DFT results

Crystal & Symmetry & Functional & Electron band mass [m_e] \\
\hline
C9H6FNO3Te & P-1 & r²SCAN+D3(BJ)-ATM & 3.15 \\